Computed values

[SevenNet-l3i5 (machine-learned potential)] AuAsS4 [C2/c]: B_0 = 14 GPa
[PET-OMat-S (machine-learned potential)] Ag3In2Sn2 [No. 107], under biaxial strain of +2% in the (001) plane, other dimensions fixed: E(ε) − E(0) = 5.951 meV/atom, avg. in-plane stress (+ = tension) = 1.972 GPa